DFT results

With r2SCAN+rVV10, we obtain for a surface W atom (bonded to 10 W, and to C of the adsorbate; level with the adsorbate-free surface's top heavy atom) beside intact adsorbed Ta(NMe2)5 on bare W(110) surface (adsorption density 0.88 nm⁻²) (remark: partly dissociated, with a bond stretched by over 18%; at best metastable, as a reacted form is lower) a shortest W-W bond distance of 2.68 Å, a maximum W–W bond length of 3.19 Å and an interatomic distance of the W-C bond (substrate to adsorbate) of 2.63 Å.